{"formula": "monoclinic In4AlGaP3As3", "sg": "Cm", "xc": "LDA", "ΔE_mix vs. P1 In4Ga2P3As3 and P1 In4Al2P3As3 [meV atom⁻¹]": -1.692}